DFT results

Within RPBE on r²SCAN geometries, migration of the W interstitial in hexagonal ZrB2 in No. 191 (remark: not checked against measurements; a lower path may be missing) is found to have a migration barrier within the (001) plane of 2.25 eV, an upper-bound activation energy for migration in three dimensions of 2.51 eV and an activation energy for migration as a true interstitial, with no stop on a host atom's site of 2.06 eV.
Within harmonic transition-state theory on RPBE//rev-vdW-DF2, H2O* + Cl* → HCl* + OH* on the Si-terminated C49-TiSi2(021) surface (lattice parameters a < c < b) is found to have a base-10 logarithm of the per-site forward rate constant in s⁻¹ at 200 °C and unit coverages of 4.4, a base-10 logarithm of the per-site forward rate constant in s⁻¹ at 300 °C and unit coverages of 5.7, a base-10 logarithm of the per-site forward rate constant in s⁻¹ at 400 °C and unit coverages of 6.6 and a log10 k_b (s⁻¹ per site, unit coverages) at 300 °C of 5.6.
Within harmonic transition-state theory on RPBE//rev-vdW-DF2, the reaction MoOCl4* → MoCl4* + O* on Mo(110) precovered with 10.7 Si per nm² (1.12 nm² cell) (remark: may be too fast, as any rise to the separated fragments isn't counted) is found to have a reactive sticking coefficient at 300 °C (log10) of 0.0.
Within optB88-vdW//rev-vdW-DF2, the reaction AlH(CH3)F* → Al(CH3)F* + H* on Al-terminated γ-TiAl(110) (remark: the same calculation in rev-vdW-DF2 missed its lab check) is found to have an intrinsic activation energy of the surface step, from the adsorbed reactant of 0.02 eV and a TS energy vs. gas-phase reactant of -1.79 eV.
Within scalar-relativistic ωB97M-V, a free pair of neutral zirconium and rhodium atoms (lowest electronic state found, relative to the separate atoms) (remark: not checked against measurements) is found to have an interaction energy ΔE_int at 0.3 Å of 10689.2 eV, an interaction energy ΔE_int at 0.35 Å of 7288.3 eV, an interaction energy ΔE_int at 0.4 Å of 5146.0 eV, an interaction energy ΔE_int at 0.45 Å of 3611.4 eV, an interaction energy ΔE_int at 0.5 Å of 2609.2 eV and an interaction energy ΔE_int at 0.6 Å of 1475.0 eV.
trigonal SrGe2 in No. 164 was studied in PBEsol + Boltzmann transport with electron-phonon scattering (remark: the same calculation in r2SCAN missed its lab check), where its electron-phonon resistivity at 295 K along [100] equals 34.9 uOhm cm, its electrical resistivity due to phonon scattering at 295 K, current along c equals 99.8 uOhm cm, its phonon-limited ρ (295 K, from direction-averaged σ) equals 44.5 uOhm cm and its electron mean free path at 295 K, ρλ/ρ_ph equals 14.0 nm.
Within B2GP-PLYP-D3(BJ)//ωB97X-D3(BJ), the gas-phase dissociative electron attachment e⁻ + TiCl3(acac) → TiCl3⁻ + acac (acac: acetylacetonato) (remark: not checked against measurements) is found to have a thermodynamic threshold energy at 0 K of 2.11 eV.
The reaction MoO2Br2 → MoO2Br* + Br* on hydroxylated m-ZrO2(-111) with 4.5 bridging OH/nm² (1.33 nm² cell) was studied in ωB97M-V//r²SCAN+rVV10 (remark: r2SCAN+rVV10 missed its lab check on barriers; an approximate top, which may be no true saddle; an unconfirmed saddle; includes a rearrangement of the surface; the adsorbed molecule has a nearly broken bond), where its E_a from the adsorbed state equals 0.05 eV.
An In atom (bonded to 6 O at 2.10 to 2.40 Å) in amorphous indium-gallium oxide (1:1 In:Ga) (defect-free, quenched sample 4) was studied in LAK on r²SCAN geometries (remark: such values missed their lab check, which had only other elements; a learned potential made the glass), where its C_Q (e²qQ/h) of ¹¹⁵In equals 159 MHz.
Within LAK on r²SCAN geometries, a Ga atom (bonded to 4 O at 1.83 to 1.87 Å) (the lower in coupling of 2 such) in amorphous Ga-Zn oxide (Ga:Zn = 1:1) (defect-free, quenched sample 1) (remark: such values missed their lab check; a learned potential made the glass) is found to have a C_Q (e²qQ/h) of ⁷¹Ga of -14.0 MHz.
The reaction O-H* + HfCpCl3 → O-Hf(C5H5)Cl2* + HCl (HfCpCl3 = trichloro(cyclopentadienyl)hafnium) on amorphous HfO2 with 6.7 OH per nm² (1.19 nm² cell, gas at 10 Pa) was studied in transition-state theory on rev-vdW-DF2//r²SCAN+rVV10 (remark: this method missed its lab check on sticking probabilities; from a constrained structure, not a true saddle; one patch of a glass that a learned potential made; with estimated vibrations), where its lg(r_net / s⁻¹) per site, competing pathways excluded, T = 150 °C equals 1.5, its lg(r_net / s⁻¹) per site, competing pathways excluded, T = 250 °C equals 3.5, its lg(r_net / s⁻¹) per site, competing pathways excluded, T = 350 °C equals 3.9 and its lg(r_net / s⁻¹) per site, competing pathways excluded, T = 450 °C equals 3.5.
Within harmonic transition-state theory on optB88-vdW//rev-vdW-DF2, the reaction H2* → 2 H* on Ni-terminated δ-Ni2Si(100) (axes b < a < c) (remark: the same calculation in rev-vdW-DF2 missed its lab check on barriers) is found to have a log10 of the forward rate constant in s⁻¹ at 200 °C of 8.9, a log10 of the forward rate constant in s⁻¹ at 300 °C of 9.6, a log10 of the forward rate constant in s⁻¹ at 400 °C of 10.2, a log10 k_b (s⁻¹ per site, unit coverages) at 300 °C of 10.2 and a reactive sticking coefficient at 300 °C (log10) of -0.9.